DFT results

With DFT-r2SCAN, we obtain for a (10-17)-oriented surface of silver niobium oxide AgNbO3 (space group R-3, rhombohedral) a specific surface energy of 0.50 J/m^2.